Simulation summary

We ran r²SCAN molecular dynamics on the Mo recoil in molybdenum disulfide (2H polytype, bonded to 6 S, 150-atom cell at 0 K, at r2SCAN+rVV10's lattice, kicked about 3° off the line of one of its bonds, towards that neighbour, 3° from pointing at a bonded neighbour, 130° from the c axis, on a line that passes 0.1 Å from the S atom 2.4 Å ahead) (remark: not checked against measurements; from the kinematics of one head-on collision with a free atom) and found that its kinematic threshold energy Eth of incident H ions for any lasting lattice damage is 399 eV, its kinematic threshold energy Eth of incident He ions for any lasting lattice damage is 107 eV, its kinematic threshold energy Eth of incident B ions for any lasting lattice damage is 45.1 eV, its kinematic threshold energy Eth of incident F ions for any lasting lattice damage is 29.7 eV, its kinematic threshold energy Eth of incident Ar ions for any lasting lattice damage is 19.8 eV and its kinematic threshold energy Eth of incident As ions for any lasting lattice damage is 16.7 eV.

We ran r²SCAN molecular dynamics on a recoiling Al atom in AlN in P63mc (wurtzite structure, bonded to 4 N, 192-atom cell at 0 K, kicked along [-0.51 0.89 -0.38 -1], 42° from pointing at a bonded neighbour, on a line that passes 0.5 Å from the N atom 4.3 Å ahead) (remark: not checked against measurements; from the kinematics of one head-on collision with a free atom) and found that its kinematic threshold energy Eth of incident H ions for any lasting lattice damage is 354 eV, its kinematic threshold energy Eth of incident He ions for any lasting lattice damage is 109 eV, its kinematic threshold energy Eth of incident B ions for any lasting lattice damage is 60.1 eV, its kinematic threshold energy Eth of incident F ions for any lasting lattice damage is 50.6 eV, its kinematic threshold energy Eth of incident Ar ions for any lasting lattice damage is 51.0 eV and its kinematic threshold energy Eth of incident As ions for any lasting lattice damage is 63.1 eV.

When the O recoil in hafnium oxide (monoclinic baddeleyite structure, axes a < b < c, β = 99°, bonded to 4 Hf, 192-atom cell at 0 K, kicked about 3° off the line of one of its bonds, towards that neighbour, 3° from pointing at a bonded neighbour, 53° from the c axis, on a line that passes 0.1 Å from the Hf atom 2.1 Å ahead) is calculated with r²SCAN molecular dynamics (remark: this method missed its lab check in oxides; the pseudopotentials are a few % off in the closest collision; from the kinematics of one head-on collision with a free atom), the kinematic threshold energy Eth of incident H ions for any lasting lattice damage is 153 eV, the kinematic threshold energy Eth of incident He ions for any lasting lattice damage is 53.4 eV, the kinematic threshold energy Eth of incident B ions for any lasting lattice damage is 35.5 eV, the kinematic threshold energy Eth of incident F ions for any lasting lattice damage is 34.5 eV, the kinematic threshold energy Eth of incident Ar ions for any lasting lattice damage is 41.9 eV and the kinematic threshold energy Eth of incident As ions for any lasting lattice damage is 59.0 eV.

We ran r²SCAN molecular dynamics on a recoiling Ge atom in SiGe in F-43m (bonded to 4 Si, 144-atom cell at 0 K, kicked along [1 0.08 0.09], 55° from pointing at a bonded neighbour, on a line that passes 1.4 Å from the Si atom 4.4 Å ahead) (remark: not checked against measurements; from the kinematics of one head-on collision with a free atom) and found that its kinematic threshold energy Eth of incident H ions for any lasting lattice damage is 365 eV, its kinematic threshold energy Eth of incident He ions for any lasting lattice damage is 99.5 eV, its kinematic threshold energy Eth of incident B ions for any lasting lattice damage is 43.7 eV, its kinematic threshold energy Eth of incident F ions for any lasting lattice damage is 30.0 eV, its kinematic threshold energy Eth of incident Ar ions for any lasting lattice damage is 21.5 eV and its kinematic threshold energy Eth of incident As ions for any lasting lattice damage is 19.7 eV.

We ran r²SCAN molecular dynamics on the Si recoil in silicon in Fd-3m, cubic (4-fold coordinated by Si, 144 atoms in the cell, 0 K, knock-on direction ≈3° from [-2-1-1] and 59° from an outward bond vector, Si atom 4.4 Å ahead and 0.8 Å off that line) (remark: not checked against measurements; may be too low, as the damage wasn't relaxed; from the kinematics of one head-on collision with a free atom) and found that its kinematic threshold energy Eth of incident H ions for any lasting lattice damage is 85.2 eV, its kinematic threshold energy Eth of incident He ions for any lasting lattice damage is 26.1 eV, its kinematic threshold energy Eth of incident B ions for any lasting lattice damage is 14.2 eV, its kinematic threshold energy Eth of incident F ions for any lasting lattice damage is 11.8 eV, its kinematic threshold energy Eth of incident Ar ions for any lasting lattice damage is 11.8 eV and its kinematic threshold energy Eth of incident As ions for any lasting lattice damage is 14.4 eV.

We ran r²SCAN molecular dynamics on the C recoil in silicon carbide in F-43m, cubic (primary knock-on atom with 4 bonds to Si, initial velocity along [-0.08 -1 -0.75], 33° from head-on with a bonded neighbor, aimed 0.5 Å wide of the C atom 3.0 Å ahead, 184-atom system at 0 K) (remark: not checked against measurements; the damage lies in a narrow window, as a stronger kick left none; from the kinematics of one head-on collision with a free atom) and found that its kinematic threshold energy Eth of incident H ions for any lasting lattice damage is 99.4 eV, its kinematic threshold energy Eth of incident He ions for any lasting lattice damage is 37.9 eV, its kinematic threshold energy Eth of incident B ions for any lasting lattice damage is 28.5 eV, its kinematic threshold energy Eth of incident F ions for any lasting lattice damage is 29.9 eV, its kinematic threshold energy Eth of incident Ar ions for any lasting lattice damage is 39.9 eV and its kinematic threshold energy Eth of incident As ions for any lasting lattice damage is 59.6 eV.

When the O recoil in alumina (corundum lattice, 190-atom box at 0 K, struck atom with 4 bonds to Al, knocked towards a bond partner roughly 3° off their bond line, 3° from heading straight at a bonded atom, inclined 120° to the c-axis, Al atom 1.9 Å ahead lying 0.1 Å off the initial line of flight) is calculated with r²SCAN molecular dynamics (remark: this method missed its lab check in oxides; from the kinematics of one head-on collision with a free atom), the kinematic threshold energy Eth of incident H ions for any lasting lattice damage is 184 eV, the kinematic threshold energy Eth of incident He ions for any lasting lattice damage is 64.0 eV, the kinematic threshold energy Eth of incident B ions for any lasting lattice damage is 42.6 eV, the kinematic threshold energy Eth of incident F ions for any lasting lattice damage is 41.3 eV, the kinematic threshold energy Eth of incident Ar ions for any lasting lattice damage is 50.2 eV and the kinematic threshold energy Eth of incident As ions for any lasting lattice damage is 70.7 eV.

When the As recoil in gallium arsenide in F-43m, cubic (PKA coordinated by 4 Ga, 144-atom supercell, 0 K, recoil direction [1 0.08 0.09], 55° from the direction to a bonded neighbor, impact parameter 1.5 Å with the Ga atom 4.5 Å ahead) is calculated with r²SCAN molecular dynamics (remark: not checked against measurements; from the kinematics of one head-on collision with a free atom), the kinematic threshold energy Eth of incident H ions for any lasting lattice damage is 261 eV, the kinematic threshold energy Eth of incident He ions for any lasting lattice damage is 71.1 eV, the kinematic threshold energy Eth of incident B ions for any lasting lattice damage is 31.1 eV, the kinematic threshold energy Eth of incident F ions for any lasting lattice damage is 21.2 eV, the kinematic threshold energy Eth of incident Ar ions for any lasting lattice damage is 15.1 eV and the kinematic threshold energy Eth of incident As ions for any lasting lattice damage is 13.7 eV.

We ran r²SCAN molecular dynamics on the C recoil in carbon in Fd-3m, cubic (PKA coordinated by 4 C, 184-atom supercell, 0 K, recoil direction [-0.04 -0.73 1], 35° from the direction to a bonded neighbor, impact parameter 0.4 Å with the C atom 2.5 Å ahead) (remark: not checked against measurements; from the kinematics of one head-on collision with a free atom) and found that its kinematic threshold energy Eth of incident H ions for any lasting lattice damage is 91.0 eV, its kinematic threshold energy Eth of incident He ions for any lasting lattice damage is 34.7 eV, its kinematic threshold energy Eth of incident B ions for any lasting lattice damage is 26.1 eV, its kinematic threshold energy Eth of incident F ions for any lasting lattice damage is 27.4 eV, its kinematic threshold energy Eth of incident Ar ions for any lasting lattice damage is 36.6 eV and its kinematic threshold energy Eth of incident As ions for any lasting lattice damage is 54.6 eV.

We ran r²SCAN molecular dynamics on a recoiling Si atom in Si3N4 (β-Si3N4 structure, bonded to 4 N, 182-atom cell at 0 K, kicked along [-0.23 -0.31 0.54 1], 41° from pointing at a bonded neighbour, on a line that passes 0.8 Å from the N atom 3.8 Å ahead) (remark: not checked against measurements; from the kinematics of one head-on collision with a free atom) and found that its kinematic threshold energy Eth of incident H ions for any lasting lattice damage is 402 eV, its kinematic threshold energy Eth of incident He ions for any lasting lattice damage is 123 eV, its kinematic threshold energy Eth of incident B ions for any lasting lattice damage is 67.0 eV, its kinematic threshold energy Eth of incident F ions for any lasting lattice damage is 55.9 eV, its kinematic threshold energy Eth of incident Ar ions for any lasting lattice damage is 55.5 eV and its kinematic threshold energy Eth of incident As ions for any lasting lattice damage is 67.8 eV.